Simulation summary

- Na2BaSnO4 (I-42m): MACE-MPA-0+D3(BJ) (machine-learned potential) elastic stiffness c44 23.27 GPa, maximum zone-centre vibrational frequency of the computational cell 601.6 1/cm, Poisson's ratio (Hill) 0.332, polycrystalline longitudinal elastic wave velocity v_l 4.421 km/s, S-wave velocity of the polycrystalline material 2.218 km/s, elastic-constant Debye temperature T_D 292.6 K
- Al2BAs3 (I-4m2): PET-OMAD-S (machine-learned potential) elastic stiffness c44 57.68 GPa, Poisson's ratio (Hill) 0.258, empirically estimated Vickers hardness 7.138 GPa, polycrystalline longitudinal elastic wave velocity v_l 5.958 km/s, S-wave velocity of the polycrystalline material 3.402 km/s, elastic-constant Debye temperature T_D 417.3 K
- Cd2HgS6Zn3 (P3m1, trigonal): Stillinger-Weber (force field) elastic stiffness c44 27.84 GPa, Poisson's ratio (Hill) 0.316, polycrystalline longitudinal elastic wave velocity v_l 5.011 km/s, S-wave velocity of the polycrystalline material 2.600 km/s, elastic-constant Debye temperature T_D 308.2 K
- H6K2NaRh (P-3m1, trigonal): PBEsol elastic stiffness c44 4.96 GPa, Poisson's ratio (Hill) 0.223, polycrystalline longitudinal elastic wave velocity v_l 3.574 km/s, S-wave velocity of the polycrystalline material 2.134 km/s, elastic-constant Debye temperature T_D 277.3 K